Relaxed structures from a DFT study of HI adsorbed on Ru(0001) precovered with 11.8 F per nm²

They can include metastable forms and reference structures, such as a clean host or a free molecule. Learned potentials proposed many of the starting structures, and made any amorphous part.

A slab (F12HIRu64), relaxed in rev-vdW-DF2 with the first 32 atoms held:
78
Lattice="10.8425 0 0 -5.4212 9.3898 0 0 0 25" pbc="T T F"
Ru 0 1.565 6
Ru 2.711 1.565 6
Ru 5.421 1.565 6
Ru 8.132 1.565 6
Ru -1.355 3.912 6
Ru 1.355 3.912 6
Ru 4.066 3.912 6
Ru 6.777 3.912 6
Ru -2.711 6.26 6
Ru 0 6.26 6
Ru 2.711 6.26 6
Ru 5.421 6.26 6
Ru -4.066 8.607 6
Ru -1.355 8.607 6
Ru 1.355 8.607 6
Ru 4.066 8.607 6
Ru 1.355 0.783 8.138
Ru 4.066 0.783 8.138
Ru 6.777 0.783 8.138
Ru 9.487 0.783 8.138
Ru 0 3.13 8.138
Ru 2.711 3.13 8.138
Ru 5.421 3.13 8.138
Ru 8.132 3.13 8.138
Ru -1.355 5.477 8.138
Ru 1.355 5.477 8.138
Ru 4.066 5.477 8.138
Ru 6.777 5.477 8.138
Ru -2.711 7.825 8.138
Ru 0 7.825 8.138
Ru 2.711 7.825 8.138
Ru 5.421 7.825 8.138
Ru 0.004 1.567 10.308
Ru 2.708 1.562 10.265
Ru 5.418 1.564 10.294
Ru 8.128 1.556 10.262
Ru -1.351 3.92 10.265
Ru 1.348 3.914 10.27
Ru 4.079 3.906 10.268
Ru 6.771 3.918 10.265
Ru -0.002 6.249 10.266
Ru -2.71 6.266 10.309
Ru 2.713 6.256 10.274
Ru 5.433 6.258 10.27
Ru -4.069 8.61 10.265
Ru -1.364 8.615 10.268
Ru 1.368 8.61 10.272
Ru 4.059 8.604 10.271
Ru 1.446 0.74 12.34
Ru 9.413 0.743 12.317
Ru 4.037 0.801 12.312
Ru 8.158 3.103 12.303
Ru -0.003 3.221 12.335
Ru 2.713 3.153 12.334
Ru 5.452 3.171 12.346
Ru 1.377 5.527 12.306
Ru 4.083 5.48 12.3
Ru -0.039 7.842 12.303
Ru 2.683 7.78 12.34
Ru 5.409 7.825 12.324
Ru -2.739 7.889 12.323
Ru 6.83 0.757 12.357
Ru -1.279 5.417 12.369
Ru 6.731 5.422 12.365
F 0.059 1.521 13.786
F -2.646 6.283 13.798
F 5.446 1.426 13.877
F 2.601 0.015 13.991
F 8.135 0.078 13.954
F 6.12 4.268 14.02
F -0.25 4.554 14.015
F 1.838 6.663 13.993
F 8.354 2.934 14.192
F 4.04 5.57 14.228
F 5.478 7.946 14.225
F -0.364 8.005 14.183
I 2.805 3.282 15.042
H 2.128 1.808 15.353

A slab (F12HIRu64), relaxed in rev-vdW-DF2 with the first 32 atoms held:
78
Lattice="10.8425 0 0 -5.4212 9.3898 0 0 0 25" pbc="T T F"
Ru 0 1.565 6
Ru 2.711 1.565 6
Ru 5.421 1.565 6
Ru 8.132 1.565 6
Ru -1.355 3.912 6
Ru 1.355 3.912 6
Ru 4.066 3.912 6
Ru 6.777 3.912 6
Ru -2.711 6.26 6
Ru 0 6.26 6
Ru 2.711 6.26 6
Ru 5.421 6.26 6
Ru -4.066 8.607 6
Ru -1.355 8.607 6
Ru 1.355 8.607 6
Ru 4.066 8.607 6
Ru 1.355 0.783 8.138
Ru 4.066 0.783 8.138
Ru 6.777 0.783 8.138
Ru 9.487 0.783 8.138
Ru 0 3.13 8.138
Ru 2.711 3.13 8.138
Ru 5.421 3.13 8.138
Ru 8.132 3.13 8.138
Ru -1.355 5.477 8.138
Ru 1.355 5.477 8.138
Ru 4.066 5.477 8.138
Ru 6.777 5.477 8.138
Ru -2.711 7.825 8.138
Ru 0 7.825 8.138
Ru 2.711 7.825 8.138
Ru 5.421 7.825 8.138
Ru 0.015 1.561 10.315
Ru 2.715 1.56 10.265
Ru 5.428 1.565 10.294
Ru 8.133 1.555 10.262
Ru -1.349 3.915 10.263
Ru 1.347 3.909 10.27
Ru 4.074 3.917 10.268
Ru 6.773 3.919 10.264
Ru -2.699 6.264 10.299
Ru -0.004 6.252 10.279
Ru 2.715 6.255 10.281
Ru 5.423 6.252 10.266
Ru -4.057 8.613 10.261
Ru -1.351 8.611 10.268
Ru 1.362 8.606 10.275
Ru 4.057 8.608 10.265
Ru 1.477 0.735 12.345
Ru 6.859 0.737 12.35
Ru 4.045 0.792 12.314
Ru 9.416 0.756 12.335
Ru 2.715 3.149 12.335
Ru 8.091 3.113 12.303
Ru 5.407 3.178 12.306
Ru 1.36 5.48 12.309
Ru 4.08 5.505 12.344
Ru 6.752 5.466 12.321
Ru 0.008 7.822 12.328
Ru 2.739 7.784 12.327
Ru 5.456 7.843 12.302
Ru -2.704 7.865 12.311
Ru -0.045 3.205 12.352
Ru -1.304 5.392 12.4
F 0.053 1.466 13.775
F -2.63 6.303 13.836
F 5.444 1.447 13.856
F 5.532 4.656 13.95
F 2.751 0.054 13.98
F 8.148 0.162 13.977
F -0.666 4.245 14.048
F 3.546 6.728 13.983
F 7.876 3.024 14.196
F 1.405 5.555 14.236
F -0.072 7.925 14.226
F 5.774 8.012 14.185
I 2.664 3.277 15.047
H 3.399 1.83 15.354

A slab (F12HIRu64), relaxed in rev-vdW-DF2 with the first 32 atoms held:
78
Lattice="10.8425 0 0 -5.4212 9.3898 0 0 0 25" pbc="T T F"
Ru 0 1.565 6
Ru 2.711 1.565 6
Ru 5.421 1.565 6
Ru 8.132 1.565 6
Ru -1.355 3.912 6
Ru 1.355 3.912 6
Ru 4.066 3.912 6
Ru 6.777 3.912 6
Ru -2.711 6.26 6
Ru 0 6.26 6
Ru 2.711 6.26 6
Ru 5.421 6.26 6
Ru -4.066 8.607 6
Ru -1.355 8.607 6
Ru 1.355 8.607 6
Ru 4.066 8.607 6
Ru 1.355 0.783 8.138
Ru 4.066 0.783 8.138
Ru 6.777 0.783 8.138
Ru 9.487 0.783 8.138
Ru 0 3.13 8.138
Ru 2.711 3.13 8.138
Ru 5.421 3.13 8.138
Ru 8.132 3.13 8.138
Ru -1.355 5.477 8.138
Ru 1.355 5.477 8.138
Ru 4.066 5.477 8.138
Ru 6.777 5.477 8.138
Ru -2.711 7.825 8.138
Ru 0 7.825 8.138
Ru 2.711 7.825 8.138
Ru 5.421 7.825 8.138
Ru 0.004 1.567 10.309
Ru 2.709 1.563 10.265
Ru 5.417 1.564 10.298
Ru 8.129 1.557 10.261
Ru -1.351 3.92 10.264
Ru 1.348 3.914 10.269
Ru 4.079 3.905 10.268
Ru 6.77 3.918 10.265
Ru -0.002 6.249 10.265
Ru -2.71 6.267 10.31
Ru 2.714 6.256 10.274
Ru 5.433 6.257 10.27
Ru -4.069 8.611 10.264
Ru -1.364 8.614 10.267
Ru 1.368 8.609 10.27
Ru 4.059 8.604 10.271
Ru 1.445 0.741 12.34
Ru 9.411 0.743 12.319
Ru 4.027 0.796 12.314
Ru 8.159 3.105 12.302
Ru -0.003 3.224 12.334
Ru 2.71 3.154 12.335
Ru 1.378 5.528 12.305
Ru 4.082 5.479 12.3
Ru -0.039 7.843 12.302
Ru 2.682 7.779 12.337
Ru 5.41 7.826 12.323
Ru -2.739 7.889 12.322
Ru 6.839 0.752 12.354
Ru 5.45 3.178 12.352
Ru -1.279 5.418 12.367
Ru 6.732 5.421 12.366
F 0.056 1.513 13.782
F -2.65 6.287 13.799
F 5.447 1.442 13.857
F 2.604 0.022 13.991
F 8.137 0.085 13.958
F 6.117 4.272 14.023
F -0.252 4.553 14.015
F 1.834 6.667 13.993
F 8.351 2.938 14.192
F 4.036 5.571 14.228
F 5.479 7.947 14.224
F -0.366 8.02 14.181
I 2.799 3.285 15.044
H 2.121 1.812 15.359

A slab (F12HIRu64), relaxed in rev-vdW-DF2 with the first 32 atoms held:
78
Lattice="10.8425 0 0 -5.4212 9.3898 0 0 0 25" pbc="T T F"
Ru 0 1.565 6
Ru 2.711 1.565 6
Ru 5.421 1.565 6
Ru 8.132 1.565 6
Ru -1.355 3.912 6
Ru 1.355 3.912 6
Ru 4.066 3.912 6
Ru 6.777 3.912 6
Ru -2.711 6.26 6
Ru 0 6.26 6
Ru 2.711 6.26 6
Ru 5.421 6.26 6
Ru -4.066 8.607 6
Ru -1.355 8.607 6
Ru 1.355 8.607 6
Ru 4.066 8.607 6
Ru 1.355 0.783 8.138
Ru 4.066 0.783 8.138
Ru 6.777 0.783 8.138
Ru 9.487 0.783 8.138
Ru 0 3.13 8.138
Ru 2.711 3.13 8.138
Ru 5.421 3.13 8.138
Ru 8.132 3.13 8.138
Ru -1.355 5.477 8.138
Ru 1.355 5.477 8.138
Ru 4.066 5.477 8.138
Ru 6.777 5.477 8.138
Ru -2.711 7.825 8.138
Ru 0 7.825 8.138
Ru 2.711 7.825 8.138
Ru 5.421 7.825 8.138
Ru 0.007 1.568 10.271
Ru 2.708 1.567 10.272
Ru 5.427 1.568 10.269
Ru 8.129 1.567 10.271
Ru -1.35 3.909 10.294
Ru 1.356 3.905 10.271
Ru 4.072 3.91 10.3
Ru 6.777 3.905 10.271
Ru -2.703 6.264 10.271
Ru -0.004 6.262 10.271
Ru 2.717 6.263 10.269
Ru 5.418 6.262 10.272
Ru -4.061 8.604 10.298
Ru -1.355 8.601 10.269
Ru 1.361 8.604 10.303
Ru 4.067 8.601 10.269
Ru 1.352 0.799 12.319
Ru 4.066 0.783 12.321
Ru 6.77 0.816 12.322
Ru 9.489 0.782 12.32
Ru 2.691 3.124 12.319
Ru 8.124 3.128 12.318
Ru -1.357 5.487 12.318
Ru 1.356 5.476 12.319
Ru 4.058 5.5 12.323
Ru 6.78 5.476 12.32
Ru -0.028 7.817 12.317
Ru 5.405 7.822 12.321
Ru 0.053 3.101 12.353
Ru 5.486 3.089 12.357
Ru -2.649 7.793 12.356
Ru 2.787 7.78 12.354
F 1.43 8.574 13.843
F 1.348 2.355 13.944
F -1.298 3.886 13.878
F 4.136 3.892 13.856
F -4.012 8.562 13.864
F 6.758 2.34 13.951
F -1.363 7.047 13.951
F 4.042 7.047 13.957
F 4.063 0.79 14.229
F 9.488 0.778 14.227
F 1.367 5.46 14.246
F 6.783 5.473 14.226
H 0.858 6.609 15.92
I 0.383 7.902 16.8

A slab (F12HIRu64), relaxed in rev-vdW-DF2 with the first 32 atoms held:
78
Lattice="10.8425 0 0 -5.4212 9.3898 0 0 0 25" pbc="T T F"
Ru 0 1.565 6
Ru 2.711 1.565 6
Ru 5.421 1.565 6
Ru 8.132 1.565 6
Ru -1.355 3.912 6
Ru 1.355 3.912 6
Ru 4.066 3.912 6
Ru 6.777 3.912 6
Ru -2.711 6.26 6
Ru 0 6.26 6
Ru 2.711 6.26 6
Ru 5.421 6.26 6
Ru -4.066 8.607 6
Ru -1.355 8.607 6
Ru 1.355 8.607 6
Ru 4.066 8.607 6
Ru 1.355 0.783 8.138
Ru 4.066 0.783 8.138
Ru 6.777 0.783 8.138
Ru 9.487 0.783 8.138
Ru 0 3.13 8.138
Ru 2.711 3.13 8.138
Ru 5.421 3.13 8.138
Ru 8.132 3.13 8.138
Ru -1.355 5.477 8.138
Ru 1.355 5.477 8.138
Ru 4.066 5.477 8.138
Ru 6.777 5.477 8.138
Ru -2.711 7.825 8.138
Ru 0 7.825 8.138
Ru 2.711 7.825 8.138
Ru 5.421 7.825 8.138
Ru 4.072 3.904 10.246
Ru 0.005 1.554 10.271
Ru 2.709 1.563 10.269
Ru 5.428 1.562 10.275
Ru 8.121 1.57 10.311
Ru -1.362 3.914 10.268
Ru 1.364 3.919 10.264
Ru 6.776 3.908 10.266
Ru -2.715 6.258 10.27
Ru -0.013 6.259 10.319
Ru 2.702 6.262 10.251
Ru 5.419 6.263 10.28
Ru -4.066 8.616 10.277
Ru -1.354 8.6 10.278
Ru 1.349 8.609 10.273
Ru 4.069 8.619 10.263
Ru 4.051 0.783 12.311
Ru 9.551 0.751 12.337
Ru 2.685 3.09 12.299
Ru 5.402 3.143 12.329
Ru -0.018 3.15 12.301
Ru 8.126 3.232 12.344
Ru -1.46 5.421 12.345
Ru 4.008 5.445 12.27
Ru 1.433 5.459 12.342
Ru 6.724 5.491 12.31
Ru -2.715 7.823 12.327
Ru 2.764 7.809 12.307
Ru 5.415 7.802 12.311
Ru 6.713 0.699 12.381
Ru 1.353 0.83 12.37
Ru 0.038 7.92 12.382
F 8.081 1.626 13.77
F -0.069 6.252 13.763
F -0.047 0.253 13.984
F 1.983 2.163 13.99
F -2.546 4.592 13.996
F 2.832 5.024 14.012
F 0.675 8.994 14.041
F 3.988 0.809 14.194
F 5.45 3.189 14.242
F -0.266 3.299 14.184
F 2.913 7.774 14.22
F -2.582 7.742 14.264
I 5.881 6.54 14.865
H 4.395 5.816 15.036
